DFT results

| Crystal | Space group | Theory | Average Sr Bader charge [e] | Average Pt Bader charge [e] | Average Au Bader charge [e] |
|---|---|---|---|---|---|
| Sr2PtAu2 | C2/m | DFT (r2SCAN) | 1.43 | -1.03 | -0.91 |